GGA-PBEsol gives rhombohedral Mg3Y4Sn (R-3m, No. 166) a density of electronic states g(E) within roughly 0.4 eV on either side of the Fermi level of 0.809 states/eV per atom.

r2SCAN+rVV10 predicts that a bismuth substitutional on selenium (Bi_Se) (next to 1 Ta and 2 W) in orthorhombic Ta2NbWSe8 (Pmm2, No. 25) (1 in every 16 substituted) has a substitutional energy of 2.21 eV.

GGA-PBEsol predicts that Mg2Pt5Cu (I4/mmm) has a density of electronic states g(E) within roughly 0.4 eV on either side of the Fermi level of 0.603 states/eV per atom.

r2SCAN+rVV10 gives a neutral titanium interstitial (Ti_i) in hexagonal TiMo3Te8 (P-6m2, No. 187) (cell size N_atoms = 36) a density of electronic states g(E) within roughly 0.4 eV on either side of the Fermi level of 0.253 states/eV per atom.

GGA-PBEsol gives tetragonal Zr3Fe2Cu (P4/mmm, No. 123) a computed electronic band gap of 0.00 eV.

mBEEF gives cubic Ba2TaNbO6 (Fm-3m, No. 225) an enthalpy of formation of -3.09 eV/atom.

SCAN+rVV10 predicts that neutral boron in an interstitial position (B_i) in tetragonal MgLa2CBi (P4/mmm, No. 123) (cell size N_atoms = 40) has a density of electronic states g(E) within roughly 0.4 eV on either side of the Fermi level of 0.411 states/eV per atom.

In experiments on undoped SnCl2 (Pnma), the band gap is 3.9 eV. HSE gives a neutral tin vacancy defect (v_Sn) (6-fold site) in monoclinic tin(II) chloride (C2/m, No. 12) (cell size N_atoms = 27) (remark: doubtful) a computed maximum gap around the Fermi energy of 2.018 eV.

r²SCAN predicts that WFeIr2 (P4/mmm) has a density of electronic states g(E) within roughly 0.4 eV on either side of the Fermi level of 0.562 states/eV per atom.

HSE predicts that a silver substitutional on magnesium (Ag_Mg) (next to 6 Mg and 8 Sc) in orthorhombic Mg5Sc6Al (Cmmm, No. 65) (1 in every 15 substituted) has a substitutional energy of -0.37 eV.

HSE predicts that the (100) tetragonal BaCdAsF surface (P4/nmm, No. 129) (6.6 Å slab) has a computed minimum direct energy gap of 1.422 eV.

r²SCAN predicts that tetragonal Ti2NbSi2 (P4/mbm, No. 127) has a cell volume per atom of 15.4 Å³/atom.

MS0 gives the (101) tetragonal Ti3Fe2Al surface (P4/mmm, No. 123) (5.6 Å slab) a density of electronic states g(E) within roughly 0.2 eV on either side of the Fermi level of 0.892 states/eV per atom.

r²SCAN gives Mo substituting for Hf (13-fold site) in Hf4Pd (I4/mmm) (1 in 20) a density of electronic states g(E) within roughly 0.4 eV on either side of the Fermi level of 0.941 states/eV per atom.

GGA-PBEsol gives N substituting for As (next to 4 Ga) in In2Ga3As2Sb3 (Cm) (1 in 6) a computed HOMO-LUMO energy gap ΔE_HL of 0.000 eV.

GGA-PBEsol predicts that the (110) cubic Pd2AuBi surface (Fm-3m, No. 225) (9.3 Å slab) (remark: doubtful) has a density of electronic states g(E) within roughly 0.2 eV on either side of the Fermi level of 0.463 states/eV per atom.